First-principles data

r2SCAN predicts that a (010)-oriented slab of CdHg<sub>2</sub>Te<sub>3</sub> (~14 Å thick ({110} of the parent cubic lattice)) has a conduction band minimum below the vacuum level of 4.34 eV.

r2SCAN predicts that a (110)-oriented slab of MgSiN<sub>2</sub> (ca. 10 Å thick, in the ordered crystal's own setting) has a VBM depth below vacuum of 5.54 eV.

PBE+U predicts that HfNb<sub>2</sub>VO<sub>8</sub> [Pmmm, orthorhombic] has a net magnetic moment μ of 0.18 μB per atom.

LDA gives ordered PtSe<sub>0.25</sub>S<sub>1.75</sub> [P3m1, trigonal] a directionally averaged hole effective mass (harmonic mean) of 0.853 m0.

PET-OMat-S (machine-learned potential) gives a neutral vacant molybdenum site (Va<sub>Mo</sub>) in Mo<sub>2</sub>GaC MAX phase [P6<sub>3</sub>/mmc, hexagonal] (32-site supercell, all Δμ = 0 relative to the elemental phases) a ΔE<sub>f</sub> of 1.17 eV.

MACE-MPA-0 (machine-learned potential) gives the CoNi<sub>4</sub>Al<sub>5</sub> (110) surface [P4/m, tetragonal] (13.7 Å slab) an E<sub>surf</sub> of 2.19 J/m².

HSE06 predicts that the (11-20) surface plane of As1 Br1 Cd2 [P3m1, No. 156] (film 9.0 angstroms in thickness) has a VBM depth below vacuum of 5.54 eV.

PBEsol gives a (110)-oriented slab of Ac (slab thickness of about 10 Å) an E<sub>vac</sub> − E<sub>F</sub> of 2.82 eV.